Computed values

We ran vdW-DF-cx on Ag5AsBr2 [R-3m] (under an applied pressure of 1.5 GPa) and found that its calculated band gap is 0.00 eV.

We ran LDA on CdAl2Se4 [Fd-3m] and found that its electron effective mass is 0.07 m_e.

When hcp Rh [P6$_3$/mmc] (at 1.5 GPa) is calculated with GGA-PBEsol, the density of states within about 0.2 eV of the Fermi level is 1.603 states/eV per atom and the mean Fermi velocity is 3.929 10⁵ m/s.

When α-Ti [P63/mmc] is calculated with GGA-PBEsol, the bulk modulus is 120 GPa. Measurements on it find a bulk modulus of 105.1 GPa (isothermal).